- a-In–Ga–Zn–O with cation ratio In:Ga:Zn = 1:1:2, O atom (bonded to 1 In, 1 Ga and 2 Zn; 2.59 Å from the defect) at interstitial H (charge +1; as a hydroxyl; nearest metals Zn at 2.4 Å, In at 2.6 Å, In at 2.7 Å, Zn at 2.9 Å and Zn at 3.0 Å): DFT (r2SCAN) (remark: not checked against measurements; a learned potential made the glass; without the cell's charged background, about 0.2 eV higher per unit of positive charge; with the core hole its sign may differ) initial-state oxygen 1s core-electron binding energy minus its mean value in the film without defects 0.47 eV, O 1s binding energy shift without final-state effects, relative to the same atom in the absence of the defect 0.23 eV
- the product complex of the gas-phase protolysis Sc(Me-amd)Cp2 + HCl → ScCp2Cl + HMe-amd, singlet; HMe-amd: N,N'-dimethylacetamidine, Me-amd: N,N'-dimethylacetamidinate: ωB97M-V//ωB97X-D3(BJ) (remark: not checked against measurements) enthalpy relative to the separated reactants at 298 K -135.9 kJ/mol
- α-cristobalite SiO₂(101) at a hydroxyl coverage of 4.9 nm⁻² (one OH per silanol Si), reaction O-H* + Sn(iPr)(NMe2)3 → O-Sn(iPr)(NMe2)2* + HNMe2 (first ligand exchange), 1.63 nm² supercell: rev-vdW-DF2//r²SCAN+rVV10 (remark: r2SCAN+rVV10 missed its lab check on barriers; no saddle was found; other bonds change too; the barrier from the intact adsorbed state is unknown) overall E_a (max. rise from any state to a later state, incl. desorption) 0.57 eV
- F on O's site in amorphous In-Ga-Zn oxide (In:Ga:Zn = 1:2:1), at an O site originally bonded to Zn at 1.99 Å, In at 2.16 Å, Ga at 2.18 Å, In at 2.23 Å: HSE06 (relaxed in HSE06) (remark: a learned potential made the glass; not checked against measurements; one site in one model) Fermi level, counted upwards from the conduction band minimum, at which the ion takes two electrons and parts into a neutral O vacancy and a distant ion (charge +1) 0.28 eV